DFT results

When SrAg2As2 (I4/mmm, No. 139) is calculated with r2SCAN (remark: metallic, and in good metals electrons carry most of the heat), the K/G is 4.28, the longitudinal elastic wave velocity (vl) is 3.59 km s⁻¹, the transverse wave speed cT is 1.52 km s⁻¹, the mean sound velocity vm is 1.71 km s⁻¹, the θD is 181 K and the minimum lattice thermal conductivity is 0.47 W/m-K.